r2SCAN molecular dynamics gives the recoil ejection of SiF2 from the surface of rearranged form of amorphous SiO2 with OH, then modified (added HF: 2.8 per nm²) (kick along the outward normal to the group SiF2 as a whole, which has 2 Si-O bonds to the surface and whose Si lies 3.09 Å below the highest atom, 1.45 nm² cell at 0 K, one trajectory after a recoil of 20.83 eV, the departing fragment being the kicked atoms with any ligands that hung on them, less any that have broken away) (remark: a learned potential made the glass) a magnetic moment within the departing fragment's atomic spheres at 6.9 fs of 0.00 Bohr magnetons, a magnetic moment within the departing fragment's atomic spheres at 13.7 fs of 0.00 Bohr magnetons, a magnetic moment within the departing fragment's atomic spheres at 22.53 fs of 0.00 Bohr magnetons, a magnetic moment within the departing fragment's atomic spheres at 32.47 fs of 0.00 Bohr magnetons, a magnetic moment within the departing fragment's atomic spheres at 45.17 fs of 0.00 Bohr magnetons and a magnetic moment within the departing fragment's atomic spheres at 63.17 fs of 0.00 Bohr magnetons.
optB88-vdW//rev-vdW-DF2 predicts that the elementary reaction SiH₃SiHSiH₃* → SiH₃SiH* + SiH₃* on the Sc–Si termination of ScSi(010) (indices for a cell with c < a < b) (remark: not checked against measurements) has a ΔE_r (each adsorbed species calculated separately) of -0.54 eV.
DFT (r2SCAN) gives an As-vacancy defect close to the Al₂O₃-on-InAs(001) interface (InAs termination: In) (2.0 Å into the InAs from interface 1, the upper cation-terminated (001) face of InAs against Al2O3, at a site bonded to 4 In) (remark: one site in one model; shallow levels aren't counted; a nearby site is lower; a lower state of another sort isn't counted; includes a wider rearrangement of the stack; the defect moves or rebonds away from this site) a sole stable charge state within the InAs band gap of 1 e.
HSE06-D3(BJ)//r2SCAN+rVV10 gives the reaction Co* + 2 Cl* + 2 NMe3(g) → CoCl2(NMe3)2(g) at the added Co atom (originally bonded to 4 Cl) on CoCl₂(101̄4) + 1 CoCl₂ unit (1.49 nm² cell) (remark: not checked against measurements) a total reaction energy per atom removed of -1.19 eV.
DFT (r2SCAN) predicts that F on O's site next to N on O's site in cubic Sc2O3 [Ia-3] (charge 0) (remark: such values missed their lab check) has an initial-state chemical shift of the oxygen 1s binding energy for one atom 3.9 Å from the centre of the defect, referenced to the perfect lattice of 0.13 eV, an initial-state chemical shift of the oxygen 1s binding energy for one atom 4.2 Å from the centre of the defect, referenced to the perfect lattice of -0.11 eV, an initial-state chemical shift of the oxygen 1s binding energy for one atom 4.9 Å from the centre of the defect, referenced to the perfect lattice of 0.22 eV and an initial-state chemical shift of the oxygen 1s binding energy for one atom 5.1 Å from the centre of the defect, referenced to the perfect lattice of 0.19 eV.
r2SCAN+rVV10 predicts that the etch step *Al + *NH2 + HBr(g) → *Al-Br + NH3(g) (HBr turning NH2 into NH3; once the site has reacted with 1 HBr) on AlN(101̄0) with coadsorbed OH (one on each surface Al) and H (one on each surface N) (0.93 nm² cell) (remark: the surface is metastable, as it has a lower form) has a length of the newly formed Al–Br bond in the product of 2.46 angstrom.
DFT (LDA) predicts that a bilayer of GaSe-type Ga2SeTe (Se-Ga-Ga-Te from the bottom) on GaSe-type Ga2SeTe (Te-Ga-Ga-Se from the bottom) midway between AbbA BaaB and AbbA CbbC stacking (sites lettered from the bottom, anions in capitals) (remark: not checked against measurements) has an energy difference from the AbbA BaaB stacking of 13.38 meV per unit cell and a perpendicular distance between facing atomic planes of neighbouring layers of 3.168 angstrom.
hybrid DFT (HSE06) gives a Mg dopant on a Hf site paired with a Ta dopant on a Hf site (Mg_Hf–Ta_Hf) in monoclinic HfO₂ (charge -2, spin 1/2, about C1 symmetry, nucleus: O with 1 Hf at 1.97 Å, 1 Ta at 1.99 Å and 1 Mg at 2.15 Å, 1.99 Å from the atom with the most spin) a ¹⁷O principal hyperfine coupling constant (smallest in magnitude) of -2.37 MHz, a ¹⁷O A-tensor eigenvalue of intermediate magnitude of 8.56 MHz, a principal component of A(¹⁷O) with the largest absolute value of 9.43 MHz and an A_iso^core(¹⁷O) of 0.86 MHz.
detailed balance with unit sticking on rev-vdW-DF2 gives AlCl adsorbed on Rh(100) (remark: this method missed its lab check on binding energies) a log10(k_d/s⁻¹) for desorption at 200 °C of -23.6, a log10(k_d/s⁻¹) for desorption at 300 °C of -16.8 and a log10(k_d/s⁻¹) for desorption at 400 °C of -12.0.
RPBE//rev-vdW-DF2 predicts that Ir(MeCp)(cod) adsorbed on Ir(211) precovered with 7.7 CO per nm² (1.82 nm² cell, cod: 1,5-cyclooctadiene) (remark: the same calculation in rev-vdW-DF2 missed its lab check on clean surfaces; an adsorbate's ring lies on the surface, and has nearly left its metal; it binds differently on the clean surface) has a weakening of adsorption relative to the clean surface (positive if weaker) of 2.69 eV.
r2SCAN on r2SCAN+rVV10 geometries gives a surface Ti atom (bonded to 5 O, and to F of the adsorbate; 0.5 Å below the adsorbate-free surface's top heavy atom; one of 2 alike) beside reacted NF3 (split into NO (with O from the slab, with no bond to the surface) and 3 × F (on Ti)) on bare anatase TiO2(101) (coverage 0.86 per nm²) (remark: other products may be lower) a Ti Bader charge (ground state) of 2.35 e, a QTAIM charge of Ti in the presence of the core hole, including the hole's charge of 2.16 e and a highest minus lowest initial-state Ti 2p3/2 core-level shift (CLS) among like atoms of 0.14 eV.
hybrid DFT (HSE06) gives K at an interstitial site (Kᵢ) in ordered Ga₀.₇₅Al₀.₂₅P [P4̄3m] (an ordered alloy) a nearest-neighbour K–Al distance, charge state +1 of 2.63 angstrom.
r2SCAN + harmonic transition-state theory predicts that F migration by the interstitial mechanism in MoC [P-6m2] (on the way F takes a site of C and pushes that atom out, in the fastest direction, along [001], under 1 bar of F2, as if the solution stayed dilute and no compound formed) (remark: not checked against measurements) has a log10 permeability in atoms/(m·s) at 100 °C of -45.5, a log10 permeability in atoms/(m·s) at 400 °C of -17.0 and a log10 permeability in atoms/(m·s) at 800 °C of -3.8.
rev-vdW-DF2 predicts that solid Gd(C13H28N3)(C5H5)2 (C13H28N3 has SMILES CC(C)N=C([N-]C(C)C)N(C(C)C)C(C)C) (molecular crystal, space group P21/c, 4 formula units per primitive cell, hypothetical packing copied from the Y analogue) has a mass per unit volume of 1.504 g/cc and a unit-cell length along the unique axis of 29.722 angstrom.
hybrid DFT (HSE06) gives a Si vacancy near the SiO₂/relaxed Si₀.₂₅Ge₀.₇₅(001) interface (8.0 Å into the Si0.25Ge0.75 from interface 1, at a site bonded to 3 Ge + 1 Si) (remark: one site in one model) a net spin polarization N↑ − N↓ in charge state -2 of 0.00 Bohr magnetons and a nearest Ge–Ge spacing across the vacancy for q = -2 of 3.13 angstrom.
DFT (r2SCAN) gives an O atom (neighbours Ga at 1.84 Å (which has 4 O), Ga at 1.90 Å (4 O), Ga at 1.90 Å (5 O)) in gallium zinc oxide (amorphous, 2 Ga per 1 Zn) (defect-free, quenched sample 7) (remark: not checked against measurements; a learned potential made the glass) an O 1s XPS binding energy shift (initial-state approximation) referenced to the mean of all O sites in the defect-free film of 0.30 eV.
DFT (r2SCAN) predicts that an O atom (bonded to 3 Ga; 3.45 Å from the defect) at an O vacancy holding one H (charge -1; as H on metal; the missing O was bonded to 3 Ga; nearest metals Ga at 1.7 Å, Ga at 1.8 Å, Ga at 2.2 Å, In at 3.2 Å and Ga at 3.4 Å) in amorphous In-Ga oxide (In:Ga = 1:5) (remark: not checked against measurements; a learned potential made the glass; metals trap two of the electrons, and in HSE06 such forms are almost never as stable as charge +1; without the cell's charged background, about 0.2 eV higher per unit of positive charge; with the core hole its sign may differ) has an O 1s XPS binding energy shift (initial-state approximation) referenced to the mean of all O sites in the defect-free film of 0.39 eV and an initial-state contribution to the O 1s binding energy shift, referenced to the same atom with no defect present of -0.03 eV.
DFT (r2SCAN) predicts that an In atom (bonded to 6 O at 2.04 to 2.47 Å) in amorphous In-Ga oxide (In:Ga = 2:1) (defect-free, quenched sample 6) (remark: such values missed their lab check, which had only other elements; a learned potential made the glass) has a C_Q (e²qQ/h) of ¹¹⁵In of 415 MHz and an EFG asymmetry parameter η of 0.68.
DFT (r2SCAN) predicts that Au interstitial migration in tantalum nitride (TaN) [P6̄m2] has a QTAIM (Bader) net atomic charge of Au at the saddle point of -0.33 e, a transition-state gold magnetic moment of 0 Bohr magnetons, a defect relaxation volume in the saddle-point configuration of 31.5 Å3, a minimum Au-N distance at the transition state of 1.98 angstrom and a minimum Au-Ta distance at the transition state of 2.38 angstrom.
DFT (r2SCAN) gives Se-doped AlAs (F-43m, 3.4×10²⁰ cm⁻³, 1.56% of As sites substituted) (periodic array of neutral dopants, at the undoped r2SCAN lattice, no spin-orbit coupling) (remark: not checked against measurements) a shift of the valence band maximum on doping, referenced to the host atomic cores of -0.023 eV, a fraction of spectral weight preserved at the valence band edge of 98 %, a Se character at the top of the valence band of 0.4 %, a dopant-induced CB edge shift (host-core reference) of -0.028 eV, a conduction-band-edge spectral weight after doping of 99 % and a Se character of the CBM of 1.7 %.
r2SCAN+rVV10 with PBEsol's Born charges and ε∞ gives perovskite SrTiO₃ with 2 Na substituting for Sr and 1 O vacancy per 8 formula units (lowest arrangement found, stress-free, space group P1, pseudocubic axes a ≤ b ≤ c, single domain at 0 K and fixed strain) (remark: this method missed its lab check; seems to include a switch that may be irreversible; the cell is polar, so this may be a frozen ferroelectric's response; its symmetry isn't settled; omits the quantum motion that keeps real SrTiO3 non-polar) an ε_r along a between E = −1 and +1 MV/cm of 186, an induced polarization along the a axis at 1 MV/cm for the stiffer field polarity of 13.96 μC/cm² and a W_st (1 MV/cm, E ∥ a, stiffer sense) of 5.31 J/cm³.
r2SCAN on r2SCAN+rVV10 geometries predicts that a surface O atom (bonded to H, and to Hf of the adsorbate; 0.2 Å below the adsorbate-free surface's top heavy atom) beside reacted Hf(NMe2)4 (turned into C8H26HfN4O (with H2O from the slab, on Ge and O)) on Ge(100)-(2×1), with one OH and one H on each dimer, and every OH on the same side of the row (coverage 0.78 per nm²) (remark: other products may be lower) has an O Bader charge (ground state) of -1.27 e and a QTAIM charge of O in the presence of the core hole, including the hole's charge of -0.81 e.
DFT (r2SCAN) gives InGaZnO₄ (R3m) doped with antimony to 4.9×10²⁰ atoms/cm³ (4% of the zinc sites) (crystal with Ga and Zn in separate layers, periodic array of neutral dopants, at the undoped r2SCAN lattice, site symmetry m, no spin-orbit coupling) (remark: not checked against measurements) an energy of the lowest split conduction-band-edge level in the doped crystal relative to the undoped edge of -0.719 eV, a spectral weight carried by the lowest level arising from the conduction-band-edge splitting of 32 %, a shift of the second-lowest split CBM level upon doping of 0.267 eV and a spectral weight of the second-lowest sublevel of the split CBM of 67 %.
RPBE on r2SCAN geometries predicts that vacancy-mediated migration of Co in ruthenium silicide (RuSi) [Pm3̄m] (on Ru's site, paired with a vacancy of Ru) (remark: not checked against measurements; an upper bound; activation energies built on it missed their lab check) has a barrier to long-range 3D migration of 3.46 eV and a maximum saddle-point energy of the dopant-moving jumps, with the lowest dopant–vacancy pair as zero of 2.68 eV.